Simulation summary

We ran DFT (PBE) on In3 N4 Ti1 (space group Pm$\bar{3}$m, cubic) and found that its atomic volume is 12.3 A^3/atom.

When CrMoC (space group P3m1) (on the lattice of HfMoC) is calculated with DFT (PBEsol), the near-Fermi-level density of states (DOS, window half-width ≈ 0.2 eV) is 0.948 states/eV per atom, the mean Fermi velocity ⟨v$_{F}$⟩ is 2.466 10⁵ m/s, the spin polarisation in the vicinity of the Fermi level is 55.11 % and the largest local spin magnetic moment μ$_{spin}$ is 1.426 μ_B.

When ordered GeHf$_{0.5}$Ti$_{0.5}$O$_{3}$ (space group P4/mmm, tetragonal) (at the lattice parameters of Sn$_{2}$HfTiO$_{6}$) is calculated with PBEsol+U, the conduction-band effective mass is 0.26 m_e.

When rocksalt NaBr is calculated with LAK, the harmonic mean of the directional hole effective masses is 1.028 m_e.